Calculated properties

IrAsS3 (P2/m) was studied in r²SCAN+rVV10, where its V/N equals 20.1 Å³ per atom.

ZnB4Sb3 (P1) was studied in r²SCAN+rVV10, where its net magnetization equals 0.00 μB per atom.

ZrCa2O4 (Pbam) was studied in HSE06 hybrid DFT, where its calculated VBM–CBM gap equals 5.47 eV.

Within r²SCAN+rVV10, Mn2Bi2O3S2 (I4/mmm) is found to have a formation enthalpy of -1.28 eV/atom.

the Pd5CoSi2 (110) surface (P21/m) was studied in r2SCAN meta-GGA, where its work function φ equals 4.91 eV.

Co2ThSi2 (I4/mmm) was studied in r2SCAN meta-GGA, where its modulus of rigidity equals 92 GPa and its Young modulus equals 231 GPa.

VMn2S3 (R-3c) was studied in r²SCAN+rVV10, where its site magnetic moment (max.) equals 4.17 μB, its μ_0M equals 0.00 T and its min(E_non-FM) − E_FM equals -234 meV per magnetic atom.

Within GGA-PBEsol, Ti2Fe3Al (R-3m) is found to have a V/N of 12.8 Å³ per atom.

TiGeO2 (Pmmn) was studied in r²SCAN+U (remark: the magnetic order is undecided), where its net magnetization equals 0.00 μB per atom.

CaIr3 (P3m1) was studied in r2SCAN meta-GGA, where its formation enthalpy equals -0.24 eV/atom.

Within r²SCAN+U+rVV10, TiNi2BiO6 (Pnma) is found to have a formation enthalpy of -1.80 eV/atom.

PtC (P-1) was studied in r²SCAN+rVV10, where its net magnetization equals 0.00 μB per atom.

Within r2SCAN meta-GGA, Ir3Cu5 (P4/nmm) is found to have a mass per unit volume of 14.78 g/cm³, an energy above the lowest-energy combination of other phases of 19 meV atom⁻¹, a cohesive energy of 5.09 eV/atom and a density of states at the Fermi energy of 0.51 per eV per atom.

1T-TiSe2 was studied in derived from the filling of voids (a learned potential's choice of filling), where its interstitial magnesium storage capacity equals 233 mAh/g.

Within r2SCAN meta-GGA, W3SiN5 (P321) is found to have a V/N of 10.8 Å³ per atom.

AgMgZnInTe4 (I-4) was studied in HSE06 hybrid DFT, where its calculated smallest direct gap equals 1.73 eV.